## B4Eu2Rh5 in Fmmm, No. 69
r²SCAN results
ΔEf: -0.71 eV atom⁻¹

## Ni2InSn2 in Pmmn
r²SCAN results
ΔEf: -0.11 eV atom⁻¹

## Ge2La6STe3 in C2/m, No. 12
r²SCAN+rVV10 results
ΔEf: -1.73 eV atom⁻¹

## Ni4Rh in I4/mmm, No. 139
r²SCAN results
ΔEf: 0.03 eV atom⁻¹